First-principles data

With harmonic transition-state theory on rev-vdW-DF2, we obtain for ligand dissociation Ni(CH3C(O)CC(CH3)O)* → Ni* + CH3C(O)CC(CH3)O* on the mixed Al/Ni-terminated (110) face of NiAl (remark: this method missed its lab check on barriers; no saddle was found on the path) a log10 of the forward rate coefficient in s⁻¹ at 200 °C of 9.3, a log10 of the forward rate coefficient in s⁻¹ at 300 °C of 10.2, a log10 of the forward rate coefficient in s⁻¹ at 400 °C of 10.8 and a log10 kb (s⁻¹ per site, unit coverages) at 300 °C of 11.9.